Computed values

Calculations on the reaction In* + Hhfac(g) → In(hfac)* + H* (on O) at a top In atom (originally bonded to 5 O) on pristine bixbyite In2O3(111) surface (1.78 nm^2 surface supercell) with RPBE//r2SCAN+rVV10 (remark: not checked against measurements; a state may be metastable) yield a ΔE of ligand uptake of -0.18 eV.
Calculations on a C atom (bonded to 3 H and N; one of 6 alike) of intact adsorbed SiH(NMe2)3 on Ru(0001), with a quarter layer of O in hcp hollows (2×2) (coverage 0.99 per nm²) with r2SCAN+rVV10 (remark: at best metastable, as a reacted form is lower) yield a distance from C to its nearest bonded H neighbour of 1.09 Å, a largest bonded C–H distance of 1.10 Å, a d_C-N of 1.46 Å and a perpendicular height above the outermost heavy atom of the adsorbate-free substrate of 3.0 Å.
Calculations on the W_{Y} defect in YAG (Y3Al5O12) with HSE06 (remark: spin-orbit coupling matters here, and is left out; less sure for a partly filled d or f shell; the host's gap may be too narrow) yield a trap level E_t − E_v (+2/+3) of 1.47 eV, a trap depth E_c − E_t (+2/+3) of 4.82 eV, a trap level E_t − E_v (+1/+2) of 2.98 eV, a trap depth E_c − E_t (+1/+2) of 3.32 eV, a trap level E_t − E_v (0/+1) of 4.69 eV and a trap depth E_c − E_t (0/+1) of 1.60 eV.
With r2SCAN, we obtain for an O atom (bonded to 2 In and 1 Ga; 2.75 Å from the defect) at interstitial H (charge -1; as H on metal; nearest metals In at 1.8 Å, Ga at 2.7 Å, Zn at 2.9 Å, Ga at 2.9 Å and In at 2.9 Å) in a-InGaZnO4 obtained at a quenching rate of 3 K ps⁻¹ (remark: such values missed their lab check; a learned potential made the glass; usually not the lowest form at this charge; includes a lasting rearrangement of the glass) an oxygen-17 quadrupolar coupling C_Q of 4.63 MHz and an electric field gradient asymmetry parameter of 0.38.
With r2SCAN+rVV10, we obtain for the etch step (*Si)2(*SiH)Ge(OH) + H2O(g) → (*Si)(*SiH)Ge(OH)2 + *SiH (H2O breaking the Ge-Si back bond) on Si0.5Ge0.5(100)(2×1) with two H per dimer (one on each atom) (at the Ge atom initially bonded to one O (1.81 Å) and three Si (2.40, 2.42, 2.46 Å), 2.42 Å bond cleaved, 1.22 nm² surface cell) (remark: its k-points omit Γ, so the gap may be too wide; one random arrangement of the alloy) an E_HOMO − E_vac of the slab before reaction of -5.10 eV and a slab conduction band minimum (CBM) including surface states, relative to vacuum, before reaction of -3.44 eV.
With r2SCAN, we obtain for an O atom (bonded to 1 In, 1 Ga and 1 Zn; to 2 In, 1 Ga and 1 Zn without the defect; 2.98 Å from the defect) at an O vacancy (charge 0; the missing O was bonded to 1 In, 1 Ga and 1 Zn; nearest metals Ga at 1.4 Å, Zn at 2.0 Å, In at 2.0 Å, In at 3.3 Å and Zn at 3.4 Å) in amorphous In-Ga-Zn oxide (In:Ga:Zn = 2:3:1) (remark: not checked against measurements; a learned potential made the glass; with the core hole its sign may differ) an initial-state ΔBE(O 1s) vs. the O mean in the defect-free film of -0.47 eV and an initial-state chemical shift of the O 1s XPS binding energy from the same atom's defect-free value of -0.13 eV.
Calculations on the reaction AlF3* → AlF2* + F* on Mo(110) with harmonic transition-state theory on rev-vdW-DF2 (remark: this method missed its lab check on barriers) yield a log10 k_fwd (s⁻¹) at 200 °C of 7.7, a log10 k_fwd (s⁻¹) at 300 °C of 8.6, a log10 k_fwd (s⁻¹) at 400 °C of 9.3, a log10 of the reverse rate coefficient in s⁻¹ per surface site at 300 °C, for unit coverages of the reacting species of 11.7 and a common logarithm of the reaction probability per molecule striking the surface from the gas at 300 °C of 0.0.
With ωB97M-V/SMD//B3LYP-D4, we obtain for the third transition state in the aqueous cleavage of the B-O bond of B(OH)2-OSi(OH)3 (a cluster model of borosilicate glass) by NH2OH (by its O) (3 further explicit waters, etchant at 1 mol/L, associative path; at this point: B-O breaks) a WBI(B–O_leaving) of 0.34, an IAO partial charge of the central B of 0.91 e and an IAO charge on the leaving O of -0.82 e.
Calculations on one impact of a neutral 50 eV Ar atom on fluorinated monoclinic HfO2(-111), with 18.3 F per nm² (incident along the normal, on a line that passes 1.14 Å from F 1.0 Å above the top and 1.30 Å from Hf 0.5 Å below the top, slab at 0 K, depths below the host's highest atom, negative above it) with r2SCAN molecular dynamics (remark: one trajectory, not a mean) yield a projectile depth after 27.4 fs of -0.44 Å, a projectile depth after 28.3 fs of -0.36 Å, a projectile depth after 45.5 fs of 0.55 Å, a projectile depth after 114.2 fs of 1.54 Å, a projectile depth after 239.1 fs of 1.62 Å and a projectile depth after 323.1 fs of 1.74 Å.
With r2SCAN, we obtain for interstitial H in amorphous In-Ga-Zn oxide (In:Ga:Zn = 1:1:4) (charge -1, with H bonded to Zn at 1.65 Å, In at 2.04 Å, and 2.54 Å from the nearest O) (remark: a learned potential made the glass; this method's wavenumbers just missed their lab check) a harmonic ν_max of H of 1435 cm^-1 and a net atomic charge of H from Bader analysis of -0.45 e.
Calculations on the Nb_{Si} defect in α-quartz SiO2 in P3221 (charge -1, spin 1, about C2 symmetry, nucleus: O with 1 Si at 1.58 Å and 1 Nb at 1.97 Å, 1.97 Å from the atom with the most spin, mean of 2 alike) with PBEsol on HSE06 geometries yield a ¹⁷O Fermi contact term of 3.17 MHz, an electron–nuclear dipolar coupling constant T for ¹⁷O (A∥ = A_iso + 2T) of -2.09 MHz, an eQV_zz/h at the ¹⁷O nucleus of -2.46 MHz and a N↑ − N↓ in the atom's Voronoi cell of 0.086 electrons.
With r2SCAN with HSE06 band edges, we obtain for interstitial Ta in β-Si3N4 in P63/m (in the growth that favours it most, with chemical potentials relative to the elements of -0.8 eV for Ta) (remark: a lower state may be missing; an unsure finite-size correction; not checked against measurements) a defect formation energy ΔH_D,q (q = +4, E_F = E_V) of 0.15 eV and a defect formation energy ΔH_D,q (q = +3, E_F = E_V) of 0.17 eV.
Calculations on wurtzite GaN with Sc on 25% of the cation sites ((0001) film at 0% biaxial strain, one quasi-random Ga36Sc12N48 cell) with r2SCAN+rVV10 (remark: not checked against measurements) yield a v_L along c at constant D of 7.35 km s⁻¹.
Calculations on the removal of one surface atom as CF4(g) on 4H-SiC(0001), with one H on each top Si atom, after replacing 9.2 H per nm² by F (0.98 nm^2 surface supercell) with HSE06//r2SCAN+rVV10 (remark: not checked against measurements; a rebuilt layer, which a real surface needn't reach; an upper bound; on the hexagonally stacked one of this polytype's two terraces) yield a minimum removal energy over the sites sampled, any ligands coming from the surface of 14.57 eV.
Calculations on the aqueous cleavage of the Si-O bond of Si(OSi(OH)3)F2-OSi(OH)3 (a cluster model of SiO2) by F⁻ (3 further explicit waters, etchant at 1 mol/L, associative path) with LC-ωPBE-D3(BJ)/SMD//B3LYP-D4 (remark: this method missed its lab check) yield a ΔG(separated reactants → adduct IM3) at 25 °C of 34.4 kJ mol⁻¹, a G_rel of the 4th intermediate (adduct, 25 °C, separated reactants as reference) of 27.2 kJ mol⁻¹, a relative Gibbs energy of intermediate 5 (adduct, 25 °C, separated reactants = 0) of 28.9 kJ mol⁻¹ and a relative Gibbs energy of the post-reaction complex (25 °C, separated reactants as zero) of -3.5 kJ mol⁻¹.
Calculations on an N atom (bonded to 2 C and Hf; one of 2 alike) of intact adsorbed Hf(NMe2)4 on adsorbate-free Ir(111) (coverage 0.98 × 10¹⁴ cm⁻²) with PBEsol ΔSCF on r2SCAN+rVV10 geometries (remark: not checked against measurements) yield a N 1s core-level shift relative to N bonded to 2 C and Hf in gas-phase Hf(NMe2)4 (adsorbate-free surface's work function added) of 0.10 eV.